W (space group Im-3m), sulfur atoms randomly occupying tungsten lattice sites, c = 6.0/100 per lattice site | DFT-PBEsol (remark: not fully relaxed) | crystallographic density D$_{x}$: 18.8 g/cm³ | relative volume difference from the pristine crystal with the same number of sites (uncertain by 0.5 percentage points or more): -0.6 %
Hf$_{0.5}$Zr$_{0.5}$O$_{2}$:Sc,H (P21/c monoclinic) with 6.25% cation-site Sc and 3.12% anion-site H, σ = 0, single SQS configuration, Hf$_{15}$Zr$_{15}$Sc$_{2}$O$_{62}$H$_{2}$ | r2SCAN+rVV10 | volumetric mass density: 7.696 g/cm³ | effective polar-mode frequency: 360 1/cm
amorphous Ru$_{36}$Ta$_{24}$N$_{40}$ (a-Ru$_{36}$Ta$_{24}$N$_{40}$), melted and then quenched | DFT-PBEsol (remark: its elements have begun to separate, so it may depend on the cell's size; a learned potential made the glass) | density d: 11.4 g/cm³
amorphous Ir$_{65}$Ta$_{35}$ (a-Ir$_{65}$Ta$_{35}$), melted and then quenched | DFT-PBEsol (remark: a learned potential made the glass) | density d: 19.8 g/cm³